Calculated properties

AlN (P63mc), cleavage through a sheet of Fe on Al sites in the (10-10) plane, wurtzite structure, 1.62 Fe per nm² or 1 per 4 primitive cells of the plane, neutral cell, cut between atomic planes 1.79 Å apart, with Al and N outermost on both sides
functional: PBEsol on rescaled r2SCAN geometries
remark: not checked against measurements
change in the rigid work of separation per Fe atom (from the pure crystal's): -0.85 eV
peak traction (in rigid separation, estimated at r2SCAN's peak opening): 40.8 GPa
relative change in the peak traction (from the pure crystal's, estimated at r2SCAN's peak opening): -3.1 %